When MgCp2 adsorbed on fluorinated anatase TiO2(101), with 5.2 terminal F and 5.2 bridging F per nm² (0.86 intact molecules per nm²) is calculated with r2SCAN+rVV10 (remark: partly dissociated, with a bond stretched by over 18%; the gap nearly closes, so it's sensitive to the cell and method), the minimum Mg-F distance between adsorbate Mg and surface F is 2.00 Å, the largest change in Mg-C bond length on adsorption is 1.418 Å and the largest Δr(C–C) upon adsorption is 0.044 Å.